At the DFT-PBEsol level, NbWMo [#12] shows a V/N of 16.1 Å3/atom.